Calculated properties

Task: estimate the rev-vdW-DF2 result for the reaction Hf(CH3O)(MeCp)(CH3)* → Hf(CH3O)(MeCp)* + CH3* on Si-terminated HfSi(210) (axes b < c < a) (remark: this method missed its lab check).
Answer: energy barrier for the surface reaction from the adsorbed initial state 0.90 eV

Q: What does LAK on r2SCAN geometries give for an O atom (bonded to 1 In, 1 Ga and 1 Zn; 3.62 Å from the defect) at interstitial H (charge +1; as a hydroxyl; nearest metals Zn at 2.3 Å, Zn at 2.4 Å, Zn at 2.5 Å, Ga at 2.6 Å and In at 2.9 Å) in a-InGaZnO4 model prepared by cooling at 3 K/ps (remark: such values missed their lab check; a learned potential made the glass; includes a lasting rearrangement of the glass)?
A: The ¹⁷O quadrupole coupling C_Q (eQV_zz/h) is 2.70 MHz.

Task: estimate the r2SCAN+rVV10 result for the band of the symmetric N-H stretch of NH2 bonded to Si (one mode per cell) at the reacting site after the step N-H* + HfBr4 → N-HfBr3* + HBr on β-Si3N4(0001) with 6.0 NH2 and 6.0 NH per nm² (1.5 nm² cell) (remark: the product may have lower forms).
Answer: ⟨d⟩ of the stretching bonds 1.012 Å and longitudinal Cartesian force constant between the bonded atoms 41.6 eV/Å²

Q: What does ωB97X-D3(BJ) give for the reactant complex of the gas-phase oxidative addition RhCl3 + H2S → RhH(SH)Cl3 (singlet) (remark: a ground state's spin is unsure)?
A: The molar entropy at 298 K and 1 bar referenced to the isolated reactants is -146.2 J/(mol K).

Q: What does transition-state theory with Eckart tunneling on PW6B95-D3(BJ)//ωB97X-D3(BJ) give for the gas-phase protolysis Ni(CH2CHCH2)Cp + CH3C(O)OH → Ni(CH3C(O)O)Cp + CH3CHCH2 (remark: the same calculation in ωB97M-V missed its lab check on rates; needs a change of spin, so may be far slower; another path, which needs no crossing of spins, may set the rate)?
A: The log10 k_HPL (triplet pathway, T = 100 °C, k in cm³/molecule/s) is -18.4, the log10 k_HPL (triplet pathway, T = 200 °C, k in cm³/molecule/s) is -17.5, the log10 k_HPL (triplet pathway, T = 300 °C, k in cm³/molecule/s) is -16.9 and the log10 k_HPL (triplet pathway, T = 400 °C, k in cm³/molecule/s) is -16.4.

Task: estimate the PBE0-D3(BJ) on r2SCAN+rVV10 geometries result for the reaction Al-O + H2 → Al-H + H-O of one molecule with one Al-O bond in amorphous Al3O3N (mean over 2 typical bonds) (remark: barely checked against measurements; a learned potential made the glass; probably about 0.2 eV too low, to judge by coupled cluster on molecules; the search is unsure in glasses with a metal; the molecule may have easier ways to react; at some sites the attacked bond doesn't fully break).
Answer: transition state energy ETS (referenced to the free gas and pristine glass) 2.32 eV

Q: What does rev-vdW-DF2 give for the reaction Al(N(CH3)2)(iPr-amd)* → Al(iPr-amd)* + N(CH3)2* on Al/Cu-terminated η2-CuAl(001) (axes b < c < a) (iPr-amd: N,N'-diisopropylacetamidinate) (remark: this method puts whole depositions too far uphill)?
A: The surface reaction energy ΔE, each adsorbate in its own cell is 0.46 eV.

Task: estimate the ωB97M-V/SMD//B3LYP-D4 result for the aqueous cleavage of the Nb-N bond of NbO(OH)2-NHNbO(OH)2 (a cluster model of the oxidised surface of a nitride of Nb) by water (3 further explicit waters, in pure water, hydrolysis) (remark: this method missed its lab check; includes the metal's uptake of water; the metal may hold too few waters; forms with a further bridge, which can be much lower, were left out).
Answer: reactant-complex free energy at 25 °C, referenced to the free reactants -81.8 kJ mol⁻¹, Gibbs free energy of activation for Nb–N bond cleavage at 25 °C relative to the separated reactants -53.8 kJ mol⁻¹ and Gibbs free energy of the product complex relative to the separated reactants at 25 °C -128.3 kJ mol⁻¹